Crystal & Space group & System & Theory & Remark & Result \\
\hline
non-crystalline Ga-Zn oxide of metal composition Ga:Zn = 1:5 & - & O atom (bonded to 4 Zn; 3.43 Å from the defect) at an O vacancy holding two H (charge +2; as one H on metal and a hydroxyl; the missing O was bonded to 2 Ga and 1 Zn; nearest metals Ga at 1.7 Å, Zn at 2.0 Å, Ga at 2.9 Å, Zn at 3.0 Å and Ga at 3.3 Å) & LAK on r²SCAN geometries & such values missed their lab check; a learned potential made the glass & C_Q (e²qQ/h) of ¹⁷O 2.06 MHz \\
non-crystalline In-Ga oxide of metal composition In:Ga = 1:5 & - & O atom (bonded to 3 Ga; 3.39 Å from the defect) at interstitial H (charge -1; as a hydroxyl; nearest metals Ga at 2.2 Å, Ga at 2.4 Å, In at 2.7 Å, In at 3.0 Å and Ga at 3.2 Å) & LAK on r²SCAN geometries & such values missed their lab check; a learned potential made the glass; metals trap two of the electrons, and in HSE06 such forms are almost never as stable as charge +1; includes a lasting rearrangement of the glass & C_Q (e²qQ/h) of ¹⁷O 5.05 MHz \\
(Sr, Ta) co-doped monoclinic HfO₂ (P21/c) with 3.12% Sr and 6.25% Ta on the cation sites & - & relaxed lattice parameters and positions (zero stress), one Hf₂₉Ta₂SrO₆₄ SQS, no configurational averaging & HSE06 on r²SCAN+rVV10 geometries & not checked against measurements & calculated band gap (counting any defect levels) 5.28 eV \\
elementary step *HCOOH → *HCOO + *H on Rh(211) in the presence of 1.7 adsorbed MeCp per nm² & - & slab area 1.78 × 10⁻¹⁴ cm² per cell & harmonic transition-state theory on optB88-vdW//rev-vdW-DF2 & the same calculation in rev-vdW-DF2 missed its lab check on clean surfaces' barriers; the layer has a lower arrangement that the search missed; any barrier to entering the layer is left out & log10 of the reactive sticking coefficient at 300 °C, neglecting site blocking by the layer 0.0 \\
3C-SiC & F-43m & Co on Si's site, 3C polytype, charge -1, spin 2, about D2d symmetry, nucleus: C with 4 Si at 1.88 to 1.90 Å, 4.76 Å from the atom with the most spin, mean of 4 alike & r²SCAN on HSE06 geometries & - & site spin magnetisation (Voronoi-cell integration) 0.022 electrons \\
tetragonal germanium dioxide & - & nitrogen-nitrogen pair (NO–NO), C1 geometry, q = +2 & HSE06 at r²SCAN's lattice & - & N-N bond distance at the defect site 1.218 Å \\
fragmentation of surface-bound RuH₂(PF₃)₄ into RuH₂(PF₃)₃ and PF₃ adsorbates on Al-terminated RuAl(100) after preadsorption of 13.6 × 10¹⁴ H atoms/cm² & - & slab area 1.61 × 10⁻¹⁴ cm² per cell & optB88-vdW//rev-vdW-DF2 & the same calculation in rev-vdW-DF2 missed its lab check on clean surfaces' barriers; an adsorbed state may be short-lived; it may split as it lands; only an estimate, as no saddle converged & intrinsic activation energy of the surface step, from the adsorbed reactant 0.56 eV \\
clean Au(111) & - & reaction Ti(NMe2)4 → Ti(NMe2)3* + NMe2* (dissociative adsorption), slab model with a 1.16 nm² lateral cell & r²SCAN+rVV10 & - & zero-point energy correction to the activation energy from the adsorbed state -0.01 eV; ZPE(TS) − ZPE(separated reactants) -0.02 eV; zero-point energy correction to the adsorption energy before reaction 0.00 eV; change in the product's energy relative to the separated reactants on including ZPE -0.03 eV \\
InGaZnO₄ in the amorphous state & - & O atom (of a hydroxyl; neighbours Ga at 1.91 Å (which has 4 O), Ga at 2.12 Å (5 O); H at 0.967 Å; 0.97 Å from the defect) at interstitial H (charge -1; as a hydroxyl; nearest metals Ga at 2.6 Å, Ga at 2.7 Å, In at 2.9 Å, Ga at 3.0 Å and Ga at 3.4 Å) & HSE06 on r²SCAN geometries & such values missed their lab check; a learned potential made the glass; metals trap two of the electrons, and in HSE06 such forms are almost never as stable as charge +1; includes a lasting rearrangement of the glass & C_Q (e²qQ/h) of ¹⁷O -6.96 MHz; η (EFG) 0.68 \\
α-cristobalite SiO2(101) with 4.9 single silanols per nm² & - & etch step (*O)SiF2(CH3) + HF(g) → *OH + SiF3(CH3)(g) (HF breaking the last Si-O back bond), 1.63 nm² cell & transition-state theory on HSE06-D3(BJ)//r²SCAN+rVV10 & r2SCAN+rVV10 missed its lab check on barriers & log10 reaction rate (s⁻¹ per free site, from gas, 1 Torr, 25 °C) -9.9; log10 reaction rate (s⁻¹ per free site, from gas, 1 Torr, 250 °C) -4.8; log10 reaction rate (s⁻¹ per free site, from gas, 1 Torr, 600 °C) -2.0; log10 of the rate constant in s⁻¹ for passage from the adsorbed state through the TS at 25 °C -8.4; log10 of the rate constant in s⁻¹ for passage from the adsorbed state through the TS at 250 °C 0.3; log10 of the rate constant in s⁻¹ for passage from the adsorbed state through the TS at 600 °C 4.9 \\
isolated slab with 6 metal-atom layers built from bulk P21/c HfO₂ in the (001) orientation & - & 2×1, bare, 1 Zr for Hf per cell (53 Å²), dopants in the topmost cation layer & LDA on r²SCAN+rVV10 geometries & not checked against measurements & solution energy (taking up monoclinic ZrO2 and giving off monoclinic HfO2) -0.165 eV per Zr; change in vacuum-level offset upon doping (face nearer the dopants minus far face) -0.07 eV \\
aqueous [Sc(NO3)(OH)(H2O)4]⁺ & - & distorted pentagonal bipyramidal, singlet, ligand bound by 2 O; ligand, in any protonation state: nitrate & B3LYP-D4/C-PCM with no outer waters & - & harmonic frequency of the highest-energy normal mode 3847 1/cm \\
a-InGaZnO (In:Ga:Zn = 3:2:1) & - & H atom (neighbours Ga at 1.58 Å (which has 3 O), Ga at 1.79 Å (3 O); nearest O at 2.39 and 2.62 Å; H at 2.17 Å) at an O vacancy holding two H (charge 0; as two H on metals; the missing O was bonded to 2 In and 2 Ga; nearest metals Ga at 1.6 Å, Ga at 1.9 Å, In at 2.9 Å, In at 3.4 Å and In at 3.5 Å) & r2SCAN & such values missed their lab check, which had only other elements; a learned potential made the glass; includes a lasting rearrangement of the glass & ²H C_Q 0.106 MHz; η (EFG) 0.11 \\
H/Si(110) at a coverage of one H on every top-layer Si atom & - & etch step F2(g) → F (on a further H) + F (on a further Si), with the surface's Si-H parted, which frees HF (the first reaction of F2 near the Si-H end group's bond of (*Si)(*SiH)2SiH), simulation box with 1.25 nm² in-plane area & r²SCAN+rVV10 & - & change in the slab's outward dipole per simulation cell from the unreacted surface to the products before desorption -0.32 e Å \\
one O₂ molecule on suspended, defect-free monolayer InSe & - & transition-state structure for through-plane transport & HSE06-D3(BJ) on r²SCAN+rVV10 geometries & the gas bonds to the opening on its way, and may stay there; the molecule can also react with the sheet & total m_spin 2 Bohr magnetons; calculated electronic bandgap at the Gamma point (periodic sheet, 64 atoms) 1.02 eV \\
a-InGaZnO (In:Ga:Zn = 10:1:1) & - & In atom (bonded to 6 O; 3.75 Å from the defect) at an O vacancy (charge +2; the missing O was bonded to 3 In and 1 Zn; nearest metals In at 2.0 Å, Zn at 2.2 Å, In at 2.2 Å, In at 2.9 Å and Zn at 3.1 Å) & HSE06 on r²SCAN geometries & such values missed their lab check, which had only other elements; a learned potential made the glass; includes a lasting rearrangement of the glass & ¹¹⁵In nuclear quadrupole coupling constant (C_Q) -447 MHz \\
V_Si near the Al₂O₃/Si(001) interface & - & 4.6 Å into the Si from interface 2, the lower (001) face of Si against Al2O3, at a site bonded to 4 Si & HSE06 & one site in one model; this method missed its lab check & isotropic 29Si hyperfine splitting constant of the atom bearing the most spin density, in the -1 charge state -349.9 MHz \\
(1̄11)-oriented monoclinic HfO₂ after surface hydroxylation (2.3 × 10¹⁴ terminal and 2.3 × 10¹⁴ bridging OH groups/cm²) & - & surface Hf atom (bonded to 6 O, and to N of the adsorbate; 1.5 Å below the adsorbate-free surface's top heavy atom) beside the adsorbed product of the step O-H* + Ta(NMe2)5 → O-Ta(NMe2)4* + HNMe2, surface concentration Γ = 0.76 nm⁻² & HSE06 ΔSCF on r²SCAN+rVV10 geometries & its lab check passed, but had no case like this; its calibration, in a metal, may not carry over; the product may have lower forms; less sure for a transition metal in a compound & Hf 4f7/2 binding energy (referenced to the vacuum level of the adsorbate-free surface, calibrated to one measured line) 21.34 eV \\
θ-phase CuAl₂(101) slab with Al/Cu-terminated face carrying an adlayer of F atoms & - & slab area 1.41 × 10⁻¹⁴ cm² per cell & rev-vdW-DF2 & - & eΦ at an adsorbate coverage of 0.7 per nm² 4.80 eV; adsorbate Bader charge, averaged over the adlayer, at 0.7 adsorbates/nm² -0.89 e \\
N_O defect near the interface between amorphous HfO₂ and the amorphous In₃GaZn₂O₈ beneath it & - & 0.5 Å into the amorphous In3GaZn2O8 from interface 1, at a site bonded to 1 Ga + 1 Hf + 1 Zn, Fermi level at the VBM of amorphous In3GaZn2O8, against N2 molecules and O2 molecules & HISS & one site in one model; includes a wider rearrangement of the stack; not converged with the cell's size; its depth differs with its charge; not checked against measurements & ΔEf, charge state +4 -2.57 eV \\
reaction Ta(NH2)Cp(CO)2* → TaCp(NH)(CO)2* + H* on N-terminated ε-TaN(10-11) & - & - & rev-vdW-DF2 & this method missed its lab check & intrinsic activation energy of the surface step, from the adsorbed reactant 0.36 eV \\
Si substituted for a single top-layer N atom at the (100) face of TiN & - & structural relaxation displaces silicon from the site & rev-vdW-DF2 & - & h_Si above the clean-surface top atomic plane 1.15 Å; displacement Δr of Si from its nominal lattice site 1.15 Å; nearest-neighbor Si–Ti distance 2.55 Å; partial charge on Si from Bader analysis -1.14 e; maximal displacement magnitude among host atoms 0.13 Å \\
rock-salt AlN doped with 8.33 at.% Y (cation basis) & - & relaxed lattice parameters and positions (zero stress), one Al₄₄Y₄N₄₈ SQS, no configurational averaging & r2SCAN & the same calculation in r2SCAN+rVV10 missed its lab check & energy relative to the wurtzite phase 350.8 meV per formula unit \\
gaseous Rh(CO)(PH3) & - & name: carbonyl(phosphine)rhodium & binary-encounter-Bethe (BEB) theory on G0W0 levels//ωB97X-D3(BJ) & not checked against measurements & total electron-impact ionization cross section at 8 eV 0.155 Å²; total electron-impact ionization cross section at 10 eV 1.09 Å²; total electron-impact ionization cross section at 12 eV 2.27 Å²; total electron-impact ionization cross section at 15 eV 4.09 Å²; total electron-impact ionization cross section at 20 eV 7.42 Å²; total electron-impact ionization cross section at 30 eV 11.8 Å² \\
oxygen vacancy near the a-La₂O₃/a-SiO₂ interface & - & layer: amorphous SiO₂, distance from interface 1: 3.3 Å, bonded atoms: 2 Si & r2SCAN & one site in one model; the same calculation in HSE06 missed its lab check & U_eff = E(q+1) + E(q−1) − 2E(q) at q = +1 -0.66 eV; U_eff = E(q+1) + E(q−1) − 2E(q) at q = 0 3.87 eV \\
non-crystalline In-Zn oxide of metal composition In:Zn = 1:1 & - & In atom (bonded to 6 O at 2.13 to 2.32 Å), non-defective cell, melt-quench realization 7 & r2SCAN & such values missed their lab check, which had only other elements; a learned potential made the glass & ¹¹⁵In nuclear quadrupole coupling constant (C_Q) -151 MHz; η (EFG) 0.78 \\
amorphous In-Ga oxide (In:Ga = 1:2) & - & O atom (bonded to 2 In and 1 Ga; 3.27 Å from the defect) at an O vacancy (charge 0; the missing O was bonded to 1 In and 2 Ga; nearest metals Ga at 1.7 Å, In at 1.8 Å, Ga at 2.4 Å, Ga at 3.4 Å and Ga at 3.4 Å) & LAK on r²SCAN geometries & such values missed their lab check; a learned potential made the glass; it may ionize in a larger cell & C_Q (e²qQ/h) of ¹⁷O 4.43 MHz \\
reaction Ru(cymene)(tmm)* → Ru(cymene)* + tmm* on Ru(0001) precovered with 7.5 CO per nm² & - & 1.59 nm² cell, cymene: p-cymene, tmm: trimethylenemethane & harmonic transition-state theory on r²SCAN+rVV10//rev-vdW-DF2 & the same calculation in rev-vdW-DF2 missed its lab check on clean surfaces' barriers; the path may rise further; any barrier to entering the layer is left out; only an estimate, as no saddle converged; may be too fast, as any rise to the separated fragments isn't counted & log10 of the reactive sticking coefficient at 300 °C, neglecting site blocking by the layer 0.0 \\
zinc-blende ZnS & F-43m & O on S's site & HSE06 & - & single stable charge state of the dopant 0.00 e \\
a shorted capacitor of wurtzite AlN (0001) between Pt(111) electrodes & - & 8 cation planes thick, fcc Pt strained to fit the film, abrupt single-domain model, with 1/3 N removed and 1/3 O added for each outermost cation at its top interface, polarized toward the top interface & TASK on r²SCAN+rVV10 geometries & not checked against measurements; an electrode reconstructed; an electrode reconstructed in the reference capacitor & shift in the top-electrode electron injection barrier, referenced to the stoichiometric interface -0.90 eV \\
In₂O₃ in the amorphous state & - & O atom (bonded to 4 In at 2.12 to 2.35 Å), non-defective cell, melt-quench realization 7 & HSE06 on r²SCAN geometries & such values missed their lab check; a learned potential made the glass & C_Q (e²qQ/h) of ¹⁷O 1.15 MHz \\
a regular O atom (as a self-trapping site) near the interface of amorphous HfO2 on amorphous InGaZn4O7 & - & 3.6 Å into the amorphous HfO2 from interface 2, at a site bonded to 3 Hf & HSE06 & one site in one model; this method missed its lab check; includes rebonding & optical (vertical) transition level ε_opt(+1→0) with respect to the valence band maximum of amorphous InGaZn₄O₇ 2.71 eV; ionic relaxation energy in charge state 0 after a vertical transition from charge state +1 1.70 eV; mass-weighted distortion ΔQ (+1/0) 7.6 amu^½ Å \\